Calculated properties

Calculations on chd adsorbed on Si/Ti-terminated Ti5Si3(0001) (chd: 1,3-cyclohexadiene) with rev-vdW-DF2 (remark: the program warned about an electronic state) yield a shortest adsorbate-to-substrate C–Ti bond distance of 2.27 Å, a shortest adsorbate-to-substrate C–Si bond distance of 2.17 Å, a shortest adsorbate-to-substrate H–Ti bond distance of 2.00 Å and a maximum C-C bond length within the adsorbate of 1.55 Å.